[r2SCAN] MgZnO2 (P3m1) (remark: signs depend on the cell's orientation): r13 = -1.47 pm/V, r51 = -1.27 pm/V, r22 = 0.32 pm/V, r33 = -0.28 pm/V
[r²SCAN and r²SCAN+rVV10] AgP3Se6 (C2) (remark: signs depend on the cell's orientation): r12 = -0.62 pm/V, r63 = -0.15 pm/V
[r2SCAN] GaAlS3 (gallium aluminum sulfide) (Cc, #9) (remark: signs depend on the cell's orientation): r21 = -0.56 pm/V, r62 = -0.55 pm/V, r31 = 0.26 pm/V, r53 = -0.26 pm/V
[r²SCAN and r²SCAN+rVV10] ordered MgTe0.5S0.5 (R3m, #160) (remark: signs depend on the cell's orientation): r13 = 0.75 pm/V, r33 = 0.48 pm/V, r51 = 0.34 pm/V, r22 = 0.13 pm/V
[r2SCAN] Ag3PSe4 (Pmn2_1, #31) (remark: signs depend on the cell's orientation): r33 = 3.49 pm/V, r23 = -2.97 pm/V, r13 = -1.91 pm/V, r51 = -1.55 pm/V, r42 = -1.48 pm/V
[r2SCAN] CuScS2 (copper scandium sulfide) (P3m1, #156) (remark: signs depend on the cell's orientation): r33 = -5.11 pm/V, r51 = 0.75 pm/V, r22 = -0.19 pm/V, r13 = 0.13 pm/V
[r²SCAN and r²SCAN+rVV10] SnP2S6 (R3, #146) (remark: signs depend on the cell's orientation): r33 = 3.17 pm/V, r22 = -1.83 pm/V, r11 = -0.11 pm/V, r51 = 0.05 pm/V, r13 = -0.05 pm/V, r41 = 0.02 pm/V
[r2SCAN] GeNb2O6 (Cc, #9) (remark: signs depend on the cell's orientation): r31 = 1.48 pm/V, r21 = 1.19 pm/V, r23 = 1.05 pm/V, r33 = -0.74 pm/V